{"compound": "SiO2(101) (α-cristobalite, 4.9 single silanols/nm²)", "system": "band of the bend of OH bonded to Si (mixed with the Si-O stretch of OH bonded to Si; the higher in wavenumber of 2 such; one mode per cell) at the reacting site after the step In-O-H* + HfCl4 → In-O-HfCl3* + HCl (earlier: InMe3 binds at O-H and loses Me as CH4, then H2O replaces the grafted group's Me with OH, releasing CH4 (twice)), cell area 1.6 nm²", "method": "r2SCAN+rVV10", "remark": "such values missed their lab check in r2SCAN+rVV10; the product may have lower forms", "harmonic vibrational frequency [1/cm]": 1049}